Computed values

| formula | space group | case | theory | ⟨dNN⟩ [angstrom] | z_max − z_min of the slab's atomic positions [angstrom] | minimum interatomic distance [angstrom] |
|---|---|---|---|---|---|---|
| Ba1 O3 Pt1 Sr1(100) | C2/m, No. 12 | 12.9 Å thin film | HSE06 | 2.217 | 10.61 | 2.013 |